Simulation summary

When triclinic Al₄ZnMg₅N₈ [P1] is calculated with r2SCAN meta-GGA, the density is 3.408 g/cm³, the mean distance to the nearest neighbour is 1.946 Å, the lattice constant a is 5.490 Å, the lattice constant b is 6.258 Å, the lattice constant c is 6.261 Å and the mean distance from Mg to its 6 nearest neighbours is 2.304 Å.

We ran DFT (PBEsol) on cubic Ti₂CaSrO₆ [Fm-3m] and found that its density is 4.587 g/cm³, its mean distance to the nearest neighbour is 2.094 Å, its lattice constant a is 7.734 Å, its mean distance from Sr to its 12 nearest neighbours is 2.734 Å and its mean distance from Ca to its 12 nearest neighbours is 2.734 Å.

When trigonal Zn₂MgSi₃N₆ [P31m] is calculated with DFT (PBE), the density is 4.128 g/cm³, the mean distance to the nearest neighbour is 1.791 Å, the lattice constant a is 5.327 Å, the lattice constant c is 5.293 Å, the mean distance from Zn to its 4 nearest neighbours is 2.001 Å and the mean distance from Mg to its 4 nearest neighbours is 2.015 Å.

We ran DFT (PBEsol) on Mg4Cd4S4TeSe3 [Imm2] and found that its density is 4.148 g/cm³, its mean distance to the nearest neighbour is 2.519 Å, its lattice constant a is 8.409 Å, its lattice constant b is 8.423 Å, its lattice constant c is 11.75 Å and its mean distance from Se to its 4 nearest neighbours is 2.600 Å.

When orthorhombic Ga₃In₂AlSb₆ [C222] is calculated with DFT (PBEsol), the density is 6.856 g/cm³, the mean distance to the nearest neighbour is 2.833 Å, the lattice constant a is 3.147 Å, the lattice constant b is 23.44 Å, the lattice constant c is 7.854 Å and the mean distance from In to its 6 nearest neighbours is 3.053 Å.

We ran DFT (PBEsol) on tetragonal Ti₂PbBaO₆ [I4mm] and found that its density is 7.065 g/cm³, its mean distance to the nearest neighbour is 2.037 Å, its lattice constant a is 5.544 Å, its lattice constant c is 8.202 Å, its mean distance from Ba to its 12 nearest neighbours is 2.820 Å and its mean distance from Pb to its 12 nearest neighbours is 2.833 Å.

We ran DFT (PBEsol) on tetragonal LaGe₂TaO₈ [I-4m2] and found that its density is 6.511 g/cm³, its mean distance to the nearest neighbour is 1.843 Å, its lattice constant a is 6.969 Å, its lattice constant c is 6.230 Å and its mean distance from Ge to its 4 nearest neighbours is 1.767 Å.

We ran DFT (PBE) on monoclinic Sn₂ZrSiO₈ [Cm] and found that its density is 2.479 g/cm³, its mean distance to the nearest neighbour is 1.811 Å, its lattice constant a is 14.20 Å, its lattice constant b is 6.024 Å, its lattice constant c is 10.36 Å and its β of the conventional cell is 132.9 °.